Calculated properties

At the r2SCAN+rVV10 level, one Bi atom on suspended single-layer 1H-WS2 with a pair of neighbouring V_S in the upper face (where it lands from above) (remark: this method missed its lab check) shows an atom height above the monolayer mid-plane of 2.20 angstrom.
According to DFT-r2SCAN, Cl in place of Al at the RuAl(110) / 3C-SiC(111) (Si-terminated) coincidence interface (substituting on the most open Al site, one solute atom per 1.64 nm², matched at 13:20 surface cells, rotated by 16.1°, SiC strained by 0.8% and -1.3%) (remark: not checked against measurements; an idealized interface, with no sites tried inside the SiC; the host has moments that may be an artifact) has an energy change on moving the solute from a substitutional site in bulk RuAl to the segregation site of -1.32 eV.